Calculated properties

Q: What does RPBE on r2SCAN geometries give for one impact of a neutral 8 eV He atom on bare W(100) (incident along the normal, on a line that passes 1.36 Å from W at the top and 1.23 Å from W 1.5 Å below the top, slab at 0 K, at the moment of the greatest force on the projectile) (remark: not checked against measurements; one trajectory, not a mean)?
A: The potential energy relative to the slab at rest and the projectile at infinity is 6.83 eV.